Calculated properties

| Formula | Space group | Theory | Remark | Isotropic aggregate VP [km s⁻¹] | Polycrystalline transverse sound velocity [km s⁻¹] | Debye temperature ΘD from the average sound velocity [K] |
|---|---|---|---|---|---|---|
| Ba₂GaBiO₆ | Fm-3m, no. 225 | MACE-MPA-0+D3(BJ) (machine-learned potential) | - | 5.230 | 2.886 | 394.3 |
| KRbAl₂O₄ | I-4, no. 82 | PBEsol | - | 5.763 | 2.989 | 404.9 |
| Co3AgC | Pm-3m | r2SCAN | doubtful | 6.018 | 3.277 | 484.8 |
| K₂TaRuO₆ | Fm-3m, no. 225 | PBEsol | doubtful | 7.531 | 4.392 | 632.8 |